Simulation summary

C$_7$H$_3$NO$_4$Zn (Pna2$_1$, orthorhombic) by r²SCAN+rVV10 → d$_{NN}$(C–H) 1.08 Å, d$_{NN}$(C–O) 1.25 Å, d$_{NN}$(C–N) 1.34 Å, shortest C–C distance 1.38 Å, d$_{NN}$(Zn–O) 1.98 Å
MnFe$_6$P$_4$ (P$\bar{6}$m2, hexagonal) by DFT (r2SCAN) → d$_{NN}$(Fe–P) 2.20 Å, d$_{NN}$(Mn–P) 2.61 Å
Sc$_{15}$C$_{19}$ (P4/mnc, tetragonal) by DFT (r2SCAN) → shortest C–C distance 1.33 Å, d$_{NN}$(Sc–C) 2.14 Å
Mo$_2$Co$_3$Ga (P6$_3$/mmc, hexagonal) by DFT (r2SCAN) → shortest Co–Co distance 2.28 Å, d$_{NN}$(Co–Ga) 2.43 Å, d$_{NN}$(Mo–Co) 2.77 Å
PtRuO$_4$ (I4$_1$md, tetragonal) by DFT (r2SCAN) → d$_{NN}$(Ru–O) 1.96 Å, d$_{NN}$(Pt–O) 1.99 Å
LaGdS$_3$ (Pnma, orthorhombic) by DFT (r2SCAN) → d$_{NN}$(Gd–S) 2.78 Å, d$_{NN}$(La–S) 2.87 Å
Ti$_2$FeNiRh$_2$Al$_2$ (P$\bar{4}$m2, tetragonal) by DFT (r2SCAN) → d$_{NN}$(Ti–Fe) 2.57 Å, d$_{NN}$(Ti–Rh) 2.57 Å, d$_{NN}$(Ni–Al) 2.58 Å, d$_{NN}$(Rh–Al) 2.58 Å
Ra$_2$AsI (R$\bar{3}$m, rhombohedral) by r²SCAN+rVV10 → d$_{NN}$(Ra–As) 3.35 Å, d$_{NN}$(Ra–I) 3.80 Å
Sc4AuAlC2 (P-6m2) by DFT (r2SCAN) → d$_{NN}$(Sc–C) 2.26 Å, d$_{NN}$(Sc–Au) 2.92 Å, d$_{NN}$(Sc–Al) 3.11 Å
CsLaCd$_2$Cl$_8$ (P$\bar{1}$, triclinic) by r²SCAN+rVV10 → d$_{NN}$(Cd–Cl) 2.53 Å, d$_{NN}$(La–Cl) 2.77 Å, d$_{NN}$(Cs–Cl) 3.38 Å
Pb2Cu(OH)2Cl3 (I41/acd) by r²SCAN+rVV10 → d$_{NN}$(O–H) 0.97 Å, d$_{NN}$(Cu–Cl) 2.31 Å, d$_{NN}$(Pb–O) 2.37 Å
NaSr$_3$Gd(PO$_4$)$_3$F (P$\bar{3}$, trigonal) by DFT (r2SCAN) → d$_{NN}$(P–O) 1.53 Å, d$_{NN}$(Gd–O) 2.40 Å, d$_{NN}$(Sr–F) 2.41 Å, d$_{NN}$(Na–O) 2.43 Å
Sc$_4$Ni$_5$Zn (P4/mmm, tetragonal) by DFT (r2SCAN) → shortest Ni–Ni distance 2.52 Å, d$_{NN}$(Ni–Zn) 2.54 Å, d$_{NN}$(Sc–Ni) 2.70 Å
Nb$_3$SiS$_6$ (P6$_3$22, hexagonal) by DFT (r2SCAN) → d$_{NN}$(Si–S) 2.45 Å, d$_{NN}$(Nb–S) 2.47 Å
Na2C2O4N8·3H2O (C2) by DFT (r2SCAN) → d$_{NN}$(O–H) 0.97 Å, d$_{NN}$(O–N) 1.25 Å, shortest N–N distance 1.29 Å, d$_{NN}$(C–N) 1.34 Å, d$_{NN}$(Na–O) 2.35 Å
Ba$_6$La$_2$Fe$_4$O$_{15}$ (Cc, monoclinic) by r²SCAN+U → d$_{NN}$(Fe–O) 1.85 Å, d$_{NN}$(La–O) 2.38 Å, d$_{NN}$(Ba–O) 2.56 Å
Sr$_3$CaNb$_2$O$_9$ (P2$_1$/c, monoclinic) by DFT (r2SCAN) → d$_{NN}$(Nb–O) 1.91 Å, d$_{NN}$(Ca–O) 2.26 Å, d$_{NN}$(Sr–O) 2.46 Å
Bi2CdRhO6 (R3) by DFT (r2SCAN) → d$_{NN}$(Rh–O) 1.99 Å, d$_{NN}$(Cd–O) 2.19 Å, d$_{NN}$(Bi–O) 2.32 Å
BaAu$_3$As$_3$ (Pm$\bar{3}$n, cubic) by r²SCAN+rVV10 → d$_{NN}$(Au–As) 2.50 Å, d$_{NN}$(Ba–Au) 3.96 Å
CaVP$_2$O$_7$ (P2$_1$/c, monoclinic) by r²SCAN+U → d$_{NN}$(P–O) 1.51 Å, d$_{NN}$(V–O) 2.12 Å, d$_{NN}$(Ca–O) 2.29 Å
Cs$_5$Au$_2$Po (I4/mcm, tetragonal) by DFT (r2SCAN) → shortest Au–Au distance 2.88 Å, d$_{NN}$(Cs–Au) 3.72 Å, d$_{NN}$(Cs–Po) 4.00 Å
La$_4$PdGe$_3$ (Pmm2, orthorhombic) by DFT (r2SCAN) → shortest Ge–Ge distance 2.74 Å, d$_{NN}$(Pd–Ge) 2.75 Å, d$_{NN}$(La–Pd) 3.14 Å, d$_{NN}$(La–Ge) 3.15 Å
ScAu$_5$ (P$\bar{6}$2m, hexagonal) by DFT (r2SCAN) → shortest Au–Au distance 2.86 Å, d$_{NN}$(Sc–Au) 2.91 Å
HfZrAgAu (P4mm, tetragonal) by DFT (r2SCAN) → d$_{NN}$(Hf–Au) 2.86 Å, d$_{NN}$(Ag–Au) 2.91 Å, d$_{NN}$(Zr–Ag) 2.92 Å